With transition-state theory with Eckart tunneling on r2SCAN-D4//ωB97X-D3(BJ), we obtain for the gas-phase abstraction Mo((CH3)3CN)2Cl2 + H → Mo(CH3C(CH2)(CH3)N)((CH3)3CN)Cl2 + H2 (remark: not checked against measurements) a log10 k$_{HPL}$ at 100 °C (k in cm³/molecule/s) of -12.3, a log10 k$_{HPL}$ at 200 °C (k in cm³/molecule/s) of -11.9, a log10 k$_{HPL}$ at 300 °C (k in cm³/molecule/s) of -11.7 and a log10 k$_{HPL}$ at 400 °C (k in cm³/molecule/s) of -11.5.
With transition-state theory with Eckart tunneling on ωB97M-V//ωB97X-D3(BJ), we obtain for gas-phase ligand exchange between Rh(CH$_2$CHCH$_2$)(CO)$_2$ and GeH$_4$ to form RhH(CO)$_2$ and GeH$_3$CH$_2$CHCH$_2$ (remark: not checked against measurements) a log10 k$_{HPL}$ at 100 °C (k in cm³/molecule/s) of -23.8, a log10 k$_{HPL}$ at 200 °C (k in cm³/molecule/s) of -21.3, a log10 k$_{HPL}$ at 300 °C (k in cm³/molecule/s) of -20.0 and a log10 k$_{HPL}$ at 400 °C (k in cm³/molecule/s) of -19.0.
Calculations on the gas-phase conversion of Mo(CH$_2$CHCH$_2$)$_4$ to Mo(CH$_2$CHCH$_2$)$_3$(SiH$_3$) via silylation by Si$_2$H$_6$ with release of SiH$_3$CH$_2$CHCH$_2$ with transition-state theory with Eckart tunneling on PW6B95-D3(BJ)//ωB97X-D3(BJ) (remark: not checked against measurements; part of the path wasn't followed, so the barrier may be higher) yield a log10 k$_{HPL}$ at 100 °C (k in cm³/molecule/s) of -38.8, a log10 k$_{HPL}$ at 200 °C (k in cm³/molecule/s) of -33.7, a log10 k$_{HPL}$ at 300 °C (k in cm³/molecule/s) of -30.4 and a log10 k$_{HPL}$ at 400 °C (k in cm³/molecule/s) of -28.1.
Calculations on the gas-phase reaction of the iridium amidinate complex Ir(Me-amd)(CO)$_2$ with atomic chlorine to form Ir(CH$_3$NC(CH$_2$)NCH$_3$)(CO)$_2$ and HCl (Me-amd: N,N'-dimethylacetamidinate) with transition-state theory with Eckart tunneling on ωB97M-V//ωB97X-D3(BJ) (remark: not checked against measurements; overstated, as the saddle lies below the reactants; the pair may be trapped as a complex) yield a log10 k$_{HPL}$ at 100 °C (k in cm³/molecule/s) of -10.4, a log10 k$_{HPL}$ at 200 °C (k in cm³/molecule/s) of -10.8, a log10 k$_{HPL}$ at 300 °C (k in cm³/molecule/s) of -11.0 and a log10 k$_{HPL}$ at 400 °C (k in cm³/molecule/s) of -11.2.
Calculations on the gas-phase protonolysis CpIn + CH$_3$CH$_2$OH → In(CH$_3$CH$_2$O) + CpH with transition-state theory with Eckart tunneling on ωB97M-V//ωB97X-D3(BJ) (remark: this method missed its lab check on rates) yield a log10 k$_{HPL}$ at 100 °C (k in cm³/molecule/s) of -22.9, a log10 k$_{HPL}$ at 200 °C (k in cm³/molecule/s) of -21.0, a log10 k$_{HPL}$ at 300 °C (k in cm³/molecule/s) of -19.8 and a log10 k$_{HPL}$ at 400 °C (k in cm³/molecule/s) of -18.9.
Calculations on the gas-phase formation of WO(CH$_3$O)$_4$ and HCl from WO(CH$_3$O)$_3$Cl and CH$_3$OH by protonolysis with transition-state theory with Eckart tunneling on ωB97M-V//ωB97X-D3(BJ) (remark: this method missed its lab check on rates) yield a log10 k$_{HPL}$ at 100 °C (k in cm³/molecule/s) of -15.2, a log10 k$_{HPL}$ at 200 °C (k in cm³/molecule/s) of -15.2, a log10 k$_{HPL}$ at 300 °C (k in cm³/molecule/s) of -15.1 and a log10 k$_{HPL}$ at 400 °C (k in cm³/molecule/s) of -15.1.
Calculations on the gas-phase ligand exchange Mo((CH3)3CN)2(N(CH3)2)2 + SiH2Cl2 → MoH((CH3)3CN)2(N(CH3)2) + SiHCl2N(CH3)2 with transition-state theory with Eckart tunneling on ωB97M-V//ωB97X-D3(BJ) (remark: not checked against measurements; overstated, as the saddle lies below the reactants) yield a log10 k$_{HPL}$ at 100 °C (k in cm³/molecule/s) of -17.5, a log10 k$_{HPL}$ at 200 °C (k in cm³/molecule/s) of -17.5, a log10 k$_{HPL}$ at 300 °C (k in cm³/molecule/s) of -17.4 and a log10 k$_{HPL}$ at 400 °C (k in cm³/molecule/s) of -17.4.
With transition-state theory with Eckart tunneling on PBE0-D3(BJ)//ωB97X-D3(BJ), we obtain for the ligand-exchange reaction (cod)Pt(CH$_3$)$_2$ + SiH(CH$_3$)$_3$ → (cod)PtH(CH$_3$) + Si(CH$_3$)$_4$ in the gas phase (cod: 1,5-cyclooctadiene) (remark: not checked against measurements; part of the path wasn't followed, so the barrier may be higher) a log10 k$_{HPL}$ at 100 °C (k in cm³/molecule/s) of -27.7, a log10 k$_{HPL}$ at 200 °C (k in cm³/molecule/s) of -25.2, a log10 k$_{HPL}$ at 300 °C (k in cm³/molecule/s) of -23.6 and a log10 k$_{HPL}$ at 400 °C (k in cm³/molecule/s) of -22.5.
With transition-state theory with Eckart tunneling on PW6B95-D3(BJ)//ωB97X-D3(BJ), we obtain for the gas-phase formation of BClF$_2$ and HCl from BCl$_2$F and HF by protonolysis (remark: the same calculation in ωB97M-V missed its lab check on rates) a log10 k$_{HPL}$ at 100 °C (k in cm³/molecule/s) of -20.5, a log10 k$_{HPL}$ at 200 °C (k in cm³/molecule/s) of -18.9, a log10 k$_{HPL}$ at 300 °C (k in cm³/molecule/s) of -17.8 and a log10 k$_{HPL}$ at 400 °C (k in cm³/molecule/s) of -17.0.
With transition-state theory with Eckart tunneling on ωB97M-V//ωB97X-D3(BJ), we obtain for the gas-phase reaction Hf(CH3O)(MeCp)2(CH3) + cyclo[OSiH2OSiH2] → Hf(OSiH2OSiH2(cyclo[C(CH3)CHCHCHCH]))(CH3O)(MeCp)(CH3) (second reactant: a molecular model of a siloxane ring of two Si; surface modeled: silica) (remark: not checked against measurements) a log10 k$_{HPL}$ at 100 °C (k in cm³/molecule/s) of -24.9, a log10 k$_{HPL}$ at 200 °C (k in cm³/molecule/s) of -22.9, a log10 k$_{HPL}$ at 300 °C (k in cm³/molecule/s) of -21.5 and a log10 k$_{HPL}$ at 400 °C (k in cm³/molecule/s) of -20.6.
Calculations on the gas-phase reaction CoCp2 + SiF(OSiH3)3 → CoCpF + Si(OSiH3)3(cyclo[CHCHCHCHCH]) (second reactant: a molecular model of a fluoride; surface modeled: silica) with transition-state theory with Eckart tunneling on ωB97M-V//ωB97X-D3(BJ) (remark: not checked against measurements; needs a change of spin, so may be far slower; another path, which needs no crossing of spins, may set the rate) yield a log10 k at 100 °C (quartet path, high-pressure limit, k in cm³ molecule⁻¹ s⁻¹) of -34.7, a log10 k at 200 °C (quartet path, high-pressure limit, k in cm³ molecule⁻¹ s⁻¹) of -30.7, a log10 k at 300 °C (quartet path, high-pressure limit, k in cm³ molecule⁻¹ s⁻¹) of -28.1 and a log10 k at 400 °C (quartet path, high-pressure limit, k in cm³ molecule⁻¹ s⁻¹) of -26.2.
With transition-state theory with Eckart tunneling on PW6B95-D3(BJ)//ωB97X-D3(BJ), we obtain for the protolytic ligand substitution of HfCl$_4$(g) with CH$_3$C(O)OH(g) that produces Hf(CH$_3$C(O)O)Cl$_3$(g) and releases HCl(g) (remark: the same calculation in ωB97M-V missed its lab check on rates; overstated, as the saddle lies below the reactants) a log10 k$_{HPL}$ at 100 °C (k in cm³/molecule/s) of -14.2, a log10 k$_{HPL}$ at 200 °C (k in cm³/molecule/s) of -14.3, a log10 k$_{HPL}$ at 300 °C (k in cm³/molecule/s) of -14.3 and a log10 k$_{HPL}$ at 400 °C (k in cm³/molecule/s) of -14.2.
Calculations on the gas-phase oxidative-addition pathway from PtCl2(CO) + PH3 to PtH(PH2)Cl2(CO) with transition-state theory with Eckart tunneling on PW6B95-D3(BJ)//ωB97X-D3(BJ) (remark: the same calculation in ωB97M-V missed its lab check on rates; in ωB97M-V at 300 °C it's limited by collisions, so only an upper bound; overstated, as the saddle lies below the reactants; may be far slower at low pressure; the pair may be trapped as a complex) yield a log10 k$_{HPL}$ at 100 °C (k in cm³/molecule/s) of -9.4, a log10 k$_{HPL}$ at 200 °C (k in cm³/molecule/s) of -9.3, a log10 k$_{HPL}$ at 300 °C (k in cm³/molecule/s) of -9.3 and a log10 k$_{HPL}$ at 400 °C (k in cm³/molecule/s) of -9.3.
With transition-state theory with Eckart tunneling on ωB97M-V//ωB97X-D3(BJ), we obtain for the gas-phase protolysis Pt(MeCp)(CH3)2(NH2) + NH3 → Pt(MeCp)(CH3)(NH2)2 + CH4 (remark: this method missed its lab check on rates) a log10 k$_{HPL}$ at 100 °C (k in cm³/molecule/s) of -39.1, a log10 k$_{HPL}$ at 200 °C (k in cm³/molecule/s) of -33.9, a log10 k$_{HPL}$ at 300 °C (k in cm³/molecule/s) of -30.4 and a log10 k$_{HPL}$ at 400 °C (k in cm³/molecule/s) of -27.9.
Calculations on gas-phase ligand exchange between In(CH$_3$)$_3$ and GeH$_4$ to form InH(CH$_3$)$_2$ and GeH$_3$CH$_3$ with transition-state theory with Eckart tunneling on ωB97M-V//ωB97X-D3(BJ) (remark: not checked against measurements) yield a log10 k$_{HPL}$ at 100 °C (k in cm³/molecule/s) of -34.6, a log10 k$_{HPL}$ at 200 °C (k in cm³/molecule/s) of -30.2, a log10 k$_{HPL}$ at 300 °C (k in cm³/molecule/s) of -27.3 and a log10 k$_{HPL}$ at 400 °C (k in cm³/molecule/s) of -25.2.
Calculations on the gas-phase protolysis SiH(N(CH3)2)(OH)2 + H2O → Si(N(CH3)2)(OH)3 + H2 with transition-state theory with Eckart tunneling on ωB97M-V//ωB97X-D3(BJ) (remark: this method missed its lab check on rates) yield a log10 k$_{HPL}$ at 100 °C (k in cm³/molecule/s) of -31.4, a log10 k$_{HPL}$ at 200 °C (k in cm³/molecule/s) of -27.9, a log10 k$_{HPL}$ at 300 °C (k in cm³/molecule/s) of -25.5 and a log10 k$_{HPL}$ at 400 °C (k in cm³/molecule/s) of -23.9.
Calculations on gas-phase ligand exchange between RuOF$_4$ and BCl$_3$ to form RuOClF$_3$ and BCl$_2$F with transition-state theory with Eckart tunneling on PBE0-D3(BJ)//ωB97X-D3(BJ) (remark: not checked against measurements; part of the path wasn't followed, so the barrier may be higher) yield a log10 k$_{HPL}$ at 100 °C (k in cm³/molecule/s) of -18.8, a log10 k$_{HPL}$ at 200 °C (k in cm³/molecule/s) of -17.9, a log10 k$_{HPL}$ at 300 °C (k in cm³/molecule/s) of -17.2 and a log10 k$_{HPL}$ at 400 °C (k in cm³/molecule/s) of -16.8.
With transition-state theory with Eckart tunneling on PW6B95-D3(BJ)//ωB97X-D3(BJ), we obtain for the gas-phase protolysis In(CH3)(OH)2 + H2O → In(OH)3 + CH4 (remark: the same calculation in ωB97M-V missed its lab check on rates) a log10 k$_{HPL}$ at 100 °C (k in cm³/molecule/s) of -24.6, a log10 k$_{HPL}$ at 200 °C (k in cm³/molecule/s) of -22.3, a log10 k$_{HPL}$ at 300 °C (k in cm³/molecule/s) of -20.8 and a log10 k$_{HPL}$ at 400 °C (k in cm³/molecule/s) of -19.6.
With transition-state theory with Eckart tunneling on PW6B95-D3(BJ)//ωB97X-D3(BJ), we obtain for the gas-phase formation of WCl$_3$F$_3$ and HCl from WCl$_4$F$_2$ and HF by protonolysis (remark: the same calculation in ωB97M-V missed its lab check on rates) a log10 k$_{HPL}$ at 100 °C (k in cm³/molecule/s) of -22.9, a log10 k$_{HPL}$ at 200 °C (k in cm³/molecule/s) of -20.8, a log10 k$_{HPL}$ at 300 °C (k in cm³/molecule/s) of -19.4 and a log10 k$_{HPL}$ at 400 °C (k in cm³/molecule/s) of -18.4.
Calculations on the gas-phase protolysis Cu(dmap)2 + (CH3)2NNH2 → Cu(CH3N(CH3)NH)(dmap) + Hdmap (Hdmap: 1-dimethylamino-2-propanol, dmap: 1-dimethylamino-2-propoxide) with transition-state theory with Eckart tunneling on PBE0-D3(BJ)//ωB97X-D3(BJ) (remark: the same calculation in ωB97M-V missed its lab check on rates) yield a log10 k$_{HPL}$ at 100 °C (k in cm³/molecule/s) of -19.1, a log10 k$_{HPL}$ at 200 °C (k in cm³/molecule/s) of -18.1, a log10 k$_{HPL}$ at 300 °C (k in cm³/molecule/s) of -17.7 and a log10 k$_{HPL}$ at 400 °C (k in cm³/molecule/s) of -17.5.
Calculations on the ligand-exchange pathway from WBr5 + SiH2Cl2 to WHBr4 + SiHBrCl2 in the gas phase with transition-state theory with Eckart tunneling on PW6B95-D3(BJ)//ωB97X-D3(BJ) (remark: not checked against measurements; strong spin-orbit coupling is left out) yield a log10 k$_{HPL}$ at 100 °C (k in cm³/molecule/s) of -22.2, a log10 k$_{HPL}$ at 200 °C (k in cm³/molecule/s) of -20.9, a log10 k$_{HPL}$ at 300 °C (k in cm³/molecule/s) of -20.0 and a log10 k$_{HPL}$ at 400 °C (k in cm³/molecule/s) of -19.3.
Calculations on the gas-phase abstraction Rh(EtCp)(cod) + H → Rh(cyclo[C(CH2CH2)CHCHCHCH])(cod) + H2 (cod: 1,5-cyclooctadiene) with transition-state theory with Eckart tunneling on PW6B95-D3(BJ)//ωB97X-D3(BJ) (remark: not checked against measurements) yield a log10 k$_{HPL}$ at 100 °C (k in cm³/molecule/s) of -14.9, a log10 k$_{HPL}$ at 200 °C (k in cm³/molecule/s) of -14.1, a log10 k$_{HPL}$ at 300 °C (k in cm³/molecule/s) of -13.5 and a log10 k$_{HPL}$ at 400 °C (k in cm³/molecule/s) of -13.1.
With transition-state theory with Eckart tunneling on PW6B95-D3(BJ)//ωB97X-D3(BJ), we obtain for the vapor-phase conversion of MoI4 to Mo(CH3N(CH3)NH)I3 by protonolysis with (CH3)2NNH2 (byproduct HI) (remark: the same calculation in ωB97M-V missed its lab check on rates; overstated, as the saddle lies below the reactants) a log10 k$_{HPL}$ at 100 °C (k in cm³/molecule/s) of -17.0, a log10 k$_{HPL}$ at 200 °C (k in cm³/molecule/s) of -16.7, a log10 k$_{HPL}$ at 300 °C (k in cm³/molecule/s) of -16.4 and a log10 k$_{HPL}$ at 400 °C (k in cm³/molecule/s) of -16.2.
With transition-state theory with Eckart tunneling on ωB97M-V//ωB97X-D3(BJ), we obtain for the gas-phase formation of Ta(CH$_3$O)$_3$(NH$_2$)$_2$ and CH$_3$OH from Ta(CH$_3$O)$_4$(NH$_2$) and NH$_3$ by protonolysis (remark: this method missed its lab check on rates) a log10 k$_{HPL}$ at 100 °C (k in cm³/molecule/s) of -17.4, a log10 k$_{HPL}$ at 200 °C (k in cm³/molecule/s) of -16.7, a log10 k$_{HPL}$ at 300 °C (k in cm³/molecule/s) of -16.3 and a log10 k$_{HPL}$ at 400 °C (k in cm³/molecule/s) of -15.9.
Calculations on the gas-phase insertion RuCl2(CO)3 + SiCl2 → Ru(SiCl3)Cl(CO)3 with transition-state theory with Eckart tunneling on PW6B95-D3(BJ)//ωB97X-D3(BJ) (ωB97X-V for some structures) (remark: the same calculation in ωB97M-V missed its lab check on rates; in ωB97M-V at 300 °C it's limited by collisions, so only an upper bound; overstated, as the saddle lies below the reactants; may be far slower at low pressure) yield a log10 k$_{HPL}$ at 100 °C (k in cm³/molecule/s) of -9.6, a log10 k$_{HPL}$ at 200 °C (k in cm³/molecule/s) of -9.5, a log10 k$_{HPL}$ at 300 °C (k in cm³/molecule/s) of -9.5 and a log10 k$_{HPL}$ at 400 °C (k in cm³/molecule/s) of -9.5.
Calculations on the gas-phase reaction Ru(dmbd)(CO)2 + Si(CH3)(OSiH3)3 → Ru(Si(OSiH3)3)(dmbd)(CH3)(CO)2 (second reactant: a molecular model of a methyl; surface modeled: a low-k organosilicate; dmbd: 2,3-dimethylbutadiene) with transition-state theory with Eckart tunneling on PBE0-D3(BJ)//ωB97X-D3(BJ) (remark: not checked against measurements; the pair has a much lower bound form, so the molecule may stay on the site instead; part of the path wasn't followed, so the barrier may be higher) yield a log10 k$_{HPL}$ at 100 °C (k in cm³/molecule/s) of -23.2, a log10 k$_{HPL}$ at 200 °C (k in cm³/molecule/s) of -22.0, a log10 k$_{HPL}$ at 300 °C (k in cm³/molecule/s) of -21.2 and a log10 k$_{HPL}$ at 400 °C (k in cm³/molecule/s) of -20.7.
Calculations on gas-phase ligand exchange between MoO$_2$Cl$_2$ and Ga(CH$_3$)$_3$ to form MoO$_2$(CH$_3$)Cl and Ga(CH$_3$)$_2$Cl with transition-state theory with Eckart tunneling on r2SCAN-D4//ωB97X-D3(BJ) (remark: not checked against measurements; overstated, as the saddle lies below the reactants) yield a log10 k$_{HPL}$ at 100 °C (k in cm³/molecule/s) of -14.5, a log10 k$_{HPL}$ at 200 °C (k in cm³/molecule/s) of -14.6, a log10 k$_{HPL}$ at 300 °C (k in cm³/molecule/s) of -14.7 and a log10 k$_{HPL}$ at 400 °C (k in cm³/molecule/s) of -14.7.
With transition-state theory with Eckart tunneling on PW6B95-D3(BJ)//ωB97X-D3(BJ), we obtain for the gas-phase protolysis Ru(C2H5)Cp(CO)2 + HBr → RuCpBr(CO)2 + C2H6 (remark: the same calculation in ωB97M-V missed its lab check on rates) a log10 k$_{HPL}$ at 100 °C (k in cm³/molecule/s) of -22.6, a log10 k$_{HPL}$ at 200 °C (k in cm³/molecule/s) of -20.8, a log10 k$_{HPL}$ at 300 °C (k in cm³/molecule/s) of -19.6 and a log10 k$_{HPL}$ at 400 °C (k in cm³/molecule/s) of -18.7.
Calculations on the gas-phase abstraction NbH3Cp2 + NH2 → NbH2Cp2 + NH3 with transition-state theory with Eckart tunneling on PBE0-D3(BJ)//ωB97X-D3(BJ) (remark: not checked against measurements; overstated, as the saddle lies below the reactants) yield a log10 k$_{HPL}$ at 100 °C (k in cm³/molecule/s) of -10.7, a log10 k$_{HPL}$ at 200 °C (k in cm³/molecule/s) of -11.1, a log10 k$_{HPL}$ at 300 °C (k in cm³/molecule/s) of -11.3 and a log10 k$_{HPL}$ at 400 °C (k in cm³/molecule/s) of -11.4.
With transition-state theory with Eckart tunneling on ωB97M-V//ωB97X-D3(BJ), we obtain for the gas-phase formation of Hf(PH$_2$)Cl$_3$ and HCl from HfCl$_4$ and PH$_3$ by protonolysis (remark: this method missed its lab check on rates) a log10 k$_{HPL}$ at 100 °C (k in cm³/molecule/s) of -34.1, a log10 k$_{HPL}$ at 200 °C (k in cm³/molecule/s) of -29.5, a log10 k$_{HPL}$ at 300 °C (k in cm³/molecule/s) of -26.5 and a log10 k$_{HPL}$ at 400 °C (k in cm³/molecule/s) of -24.3.
Calculations on CrO$_2$Cl$_2$(g) + CH$_3$CH(CH$_3$)OH(g) → CrO$_2$(CH$_3$CH(CH$_3$)O)Cl(g) + HCl(g) with transition-state theory with Eckart tunneling on CCSD(T)//ωB97X-D3(BJ) (remark: the same calculation in ωB97M-V missed its lab check on rates; its basis overbinds saddles with such heavy atoms, so the barrier is probably too low) yield a log10 k$_{HPL}$ at 100 °C (k in cm³/molecule/s) of -21.4, a log10 k$_{HPL}$ at 200 °C (k in cm³/molecule/s) of -20.2, a log10 k$_{HPL}$ at 300 °C (k in cm³/molecule/s) of -19.4 and a log10 k$_{HPL}$ at 400 °C (k in cm³/molecule/s) of -18.8.
Calculations on the gas-phase formation of VCl$_3$I and HCl from VCl$_4$ and HI by protonolysis with transition-state theory with Eckart tunneling on PBE0-D3(BJ)//ωB97X-D3(BJ) (remark: the same calculation in ωB97M-V missed its lab check on rates) yield a log10 k$_{HPL}$ at 100 °C (k in cm³/molecule/s) of -20.3, a log10 k$_{HPL}$ at 200 °C (k in cm³/molecule/s) of -18.7, a log10 k$_{HPL}$ at 300 °C (k in cm³/molecule/s) of -17.6 and a log10 k$_{HPL}$ at 400 °C (k in cm³/molecule/s) of -16.8.